K7O2BrCl2 in No. 139 | r²SCAN+rVV10 | electron effective mass mn* (density of states) 0.48 mₑ | effective DOS Nc (T = 300 K) 8.4e+18 per cm³ | energy difference between the first and second conduction bands 0.84 eV | hole mass 1.8 mₑ | density-of-states mass md* for holes 5.4 mₑ | valence band effective density of states Nv at 300 K 3.1e+20 per cm³
FrPaO3 in No. 221 | DFT-HSE06 | computed electronic band gap 4.50 eV
ordered AgIn1.5Ga4.5 in No. 71 | DFT-r2SCAN | optical reflectivity R at 450 nm 83 % | optical reflectivity R at 550 nm 83 % | optical reflectivity R at 633 nm 83 % | optical reflectivity R at 650 nm 83 %
LiFe3O4 in P-1 | r²SCAN+U | average Bader charge of Li 0.90 e | average Bader charge of Fe 1.58 e | average Bader charge of O -1.41 e
Ca3Zn2Si4 in No. 12 | DFT-r2SCAN | 46 component of the elastic stiffness tensor in Voigt notation -14.7 GPa
Ba6CuAu in No. 163 | DFT-r2SCAN | formation energy from the elements -0.21 eV/atom
YRh4Ge6 in No. 121 | DFT-r2SCAN | Y 4d electron count per atom (filled states) 1.9 | EF-referenced center of mass of the occupied Y 4d partial DOS -3.49 eV | Rh 4d electron count per atom (filled states) 8.4 | EF-referenced center of mass of the occupied Rh 4d partial DOS -3.66 eV | Ge 4s electron count per atom (filled states) 1.4 | EF-referenced center of mass of the occupied Ge 4s partial DOS -9.34 eV
Ba2Cu2F7 in No. 2 | DFT-r2SCAN | 44 component of the elastic stiffness tensor in Voigt notation 19.5 GPa | 55 component of the elastic stiffness tensor in Voigt notation 14.7 GPa | 66 component of the elastic stiffness tensor in Voigt notation 21.6 GPa | 14 component of the elastic stiffness tensor in Voigt notation 0.1 GPa | 15 component of the elastic stiffness tensor in Voigt notation 2.5 GPa | 16 component of the elastic stiffness tensor in Voigt notation 1.6 GPa